Calculated properties

## a-Al2O3 (7.2 OH/nm²), reaction O-[C2H6ClSi]* + MoO2Cl2 → O-MoO2Cl* + [C2H6ClSi]Cl at a full inhibitor layer of dichlorodimethylsilane (bound by SiMe2Cl2 + H* → SiC2H6Cl* + HCl; 3.6 per nm²), 10 Pa gas pressure, 1.11 nm² cell
transition-state theory on HSE06-D3(BJ)//r2SCAN+rVV10 results
remark: not checked against measurements; one patch of a glass that a learned potential made; the slab has a lower form; with estimated vibrations
log10(net TOF / s⁻¹) at 250 °C, without competing reactions: -15.9
log10(net TOF / s⁻¹) at 400 °C, without competing reactions: -12.4
log10(net TOF / s⁻¹) at 550 °C, without competing reactions: -10.1

## hydroxylated monoclinic ZrO2(-111), with 4.5 bridging OH per nm², reaction [C4H9S]* + MoO2Cl2 → Cl* + [C4H9S]MoO2Cl at a full inhibitor layer of butanethiol (bound by BuSH + OH* → C4H9S* + H2O; 3.0 per nm²), less one molecule per cell,, 1.33 nm² cell, gas at 10 Pa
transition-state theory on HSE06-D3(BJ)//r2SCAN+rVV10 results
remark: not checked against measurements; no saddle was found; the adsorbed product is only the whole precursor, with a bridging ligand; the products lie above the transition state; with estimated vibrations
log10(net TOF / s⁻¹) at 250 °C, without competing reactions: -6.0
log10(net TOF / s⁻¹) at 400 °C, without competing reactions: -0.1
log10(net TOF / s⁻¹) at 550 °C, without competing reactions: 3.4

## amorphous Ta2O5 with 4.7 OH per nm², reaction [C4H9S]* + HfCl4 → Cl* + [C4H9S]HfCl3 at a full inhibitor layer of butanethiol (bound by BuSH + OH* → C4H9S* + H2O; 3.1 per nm²), 1.27 nm² cell, gas at 10 Pa
transition-state theory on HSE06-D3(BJ)//r2SCAN+rVV10 results
remark: not checked against measurements; a lower path may exist; from a constrained structure, not a true saddle; in the adsorbed product the ligand only bridges to the surface; one patch of a glass that a learned potential made; the product can fall back, so it assumes a further step that takes 1 s; the products lie above the transition state; the slab has a lower form; the top may be a constrained point on the way into the layer; with estimated vibrations
log10(net TOF / s⁻¹) at 150 °C, without competing reactions: -6.5
log10(net TOF / s⁻¹) at 250 °C, without competing reactions: -4.4
log10(net TOF / s⁻¹) at 350 °C, without competing reactions: -0.9

## clean tungsten (110) surface, reaction Mo(NMe2)4 → Mo(NMe2)3* + NMe2* (Mo(NMe2)4 = tetrakis(dimethylamido)molybdenum) at a full inhibitor layer of aniline (bound by aniline → C6H6N* + ½ H2; 2.0 per nm²), 10 Pa gas pressure, 1.48 nm² cell
transition-state theory on rev-vdW-DF2//r2SCAN+rVV10 results
remark: not checked against measurements; a product has no bond to the surface, and might desorb; its electronic state is in doubt; the product can fall back, so it assumes a further step that takes 1 s; with estimated vibrations
log10(net TOF / s⁻¹) at 150 °C, without competing reactions: -21.9
log10(net TOF / s⁻¹) at 250 °C, without competing reactions: -20.1
log10(net TOF / s⁻¹) at 350 °C, without competing reactions: -19.7

## methylated amorphous SiO2 (a model of SiOCH), with 2.8 Si-CH3 and 1.4 OH per nm², reaction O-H* + SiH(NMe2)3 → O-Si(NMe2)3* + H2 (SiH(NMe2)3 = tris(dimethylamino)silane), 1.45 nm² cell, gas at 10 Pa
transition-state theory on HSE06-D3(BJ)//r2SCAN+rVV10 results
remark: r2SCAN+rVV10 missed its lab check on sticking probabilities; one patch of a glass that a learned potential made; the slab may have a lower form; with estimated vibrations
log10(net TOF / s⁻¹) at 150 °C, without competing reactions: -14.8
log10(net TOF / s⁻¹) at 250 °C, without competing reactions: -12.6
log10(net TOF / s⁻¹) at 350 °C, without competing reactions: -11.1
log10(net TOF / s⁻¹) at 450 °C, without competing reactions: -10.0

## bare TiN(100), reaction [C4H7O]* + Mo(cht)(CO)3 → [C4H7O]Mo(cht)(CO)2* + CO (Mo(cht)(CO)3 = tricarbonyl(cycloheptatriene)molybdenum) at a full inhibitor layer of butanal (bound by butanal → C4H7O* + ½ H2; 5.6 per nm²), less one molecule per cell,, 1.78 nm² cell, gas at 10 Pa
transition-state theory on r2SCAN+rVV10 results
remark: not checked against measurements; a spectator ligand has slipped on or left its metal; from a constrained structure, not a true saddle; the separated products may be too high; with estimated vibrations
log10(net TOF / s⁻¹) at 150 °C, without competing reactions: -17.6
log10(net TOF / s⁻¹) at 250 °C, without competing reactions: -14.2
log10(net TOF / s⁻¹) at 350 °C, without competing reactions: -12.2

## clean (110)-oriented NiAl surface, reaction MoO2Cl2 → MoO2Cl* + Cl*, 10 Pa gas pressure, 0.92 nm² cell
transition-state theory on optB88-vdW//r2SCAN+rVV10 results
remark: r2SCAN+rVV10 missed its lab check on sticking probabilities; a higher saddle may lie on the way; a structure isn't fully relaxed; the product can fall back, so it assumes a further step that takes 1 s
log10(net TOF / s⁻¹) at 150 °C, without competing reactions: -0.9
log10(net TOF / s⁻¹) at 250 °C, without competing reactions: -0.6
log10(net TOF / s⁻¹) at 350 °C, without competing reactions: -0.4
log10(net TOF / s⁻¹) at 450 °C, without competing reactions: -0.3

## a-HfO2 (6.7 OH/nm²), reaction ZrCp(NMe2)3 → Zr(C5H5)(NMe2)2* + NMe2* (ZrCp(NMe2)3 = (cyclopentadienyl)tris(dimethylamido)zirconium), 10 Pa gas pressure, 1.19 nm² cell
transition-state theory on optB88-vdW//r2SCAN+rVV10 results
remark: r2SCAN+rVV10 missed its lab check on sticking probabilities; a lower path may exist; includes a rearrangement of the surface; one patch of a glass that a learned potential made; the product can fall back, so it assumes a further step that takes 1 s; the saddle may be that of another motion; with estimated vibrations
log10(net TOF / s⁻¹) at 150 °C, without competing reactions: -14.1
log10(net TOF / s⁻¹) at 250 °C, without competing reactions: -13.9
log10(net TOF / s⁻¹) at 350 °C, without competing reactions: -14.6
log10(net TOF / s⁻¹) at 450 °C, without competing reactions: -15.1

## bare Ru(0001), reaction Hf(NEtMe)4 → C12H31HfN4* + H* (by C-H scission; Hf(NEtMe)4 = tetrakis(ethylmethylamido)hafnium) at a full inhibitor layer of pyridine (bound by pyridine → pyridine*; 2.5 per nm²), less one molecule per cell,, 1.57 nm² cell, gas at 10 Pa
transition-state theory on rev-vdW-DF2//r2SCAN+rVV10 results
remark: not checked against measurements; assumes that the H is carried off; with estimated vibrations
log10(net TOF / s⁻¹) at 150 °C, without competing reactions: -1.2
log10(net TOF / s⁻¹) at 250 °C, without competing reactions: -2.3
log10(net TOF / s⁻¹) at 350 °C, without competing reactions: -3.0

## amorphous TiO2 with 4.1 OH per nm², reaction O-H* + MoO2Cl2 → O-MoO2Cl* + HCl at a full inhibitor layer of bis(dimethylamino)dimethylsilane (bound by SiMe2(NMe2)2 + H* → SiC4H12N* + C2H7N; 2.0 per nm²), less one molecule per cell,, 1.46 nm² cell, gas at 10 Pa
transition-state theory on optB88-vdW//r2SCAN+rVV10 results
remark: not checked against measurements; one patch of a glass that a learned potential made; with estimated vibrations
log10(net TOF / s⁻¹) at 250 °C, without competing reactions: 2.1
log10(net TOF / s⁻¹) at 400 °C, without competing reactions: 1.6
log10(net TOF / s⁻¹) at 550 °C, without competing reactions: 1.3

## bare Mo(110), reaction MoO2(acac)2 → MoO(acac)2* + O* (MoO2(acac)2 = bis(acetylacetonato)dioxomolybdenum), 1.54 nm² cell, gas at 10 Pa
transition-state theory on optB88-vdW//r2SCAN+rVV10 results
remark: r2SCAN+rVV10 missed its lab check on sticking probabilities; a higher saddle may lie on the way; a lower path may exist; a structure isn't fully relaxed; an unconfirmed saddle; other bonds change too; the adsorbed molecule has a nearly broken bond; with estimated vibrations
log10(net TOF / s⁻¹) at 150 °C, without competing reactions: 4.2
log10(net TOF / s⁻¹) at 250 °C, without competing reactions: 4.1
log10(net TOF / s⁻¹) at 350 °C, without competing reactions: 4.1
log10(net TOF / s⁻¹) at 450 °C, without competing reactions: 4.0

## clean cobalt (0001) surface, reaction BuSH → SBu* + H* (by S-H scission; BuSH = butanethiol), 10 Pa gas pressure, 0.84 nm² cell
transition-state theory on r2SCAN+rVV10 results
remark: this method missed its lab check on sticking probabilities
log10(net TOF / s⁻¹) at 150 °C, without competing reactions: 4.4
log10(net TOF / s⁻¹) at 250 °C, without competing reactions: 4.4
log10(net TOF / s⁻¹) at 350 °C, without competing reactions: 4.3
log10(net TOF / s⁻¹) at 450 °C, without competing reactions: 4.3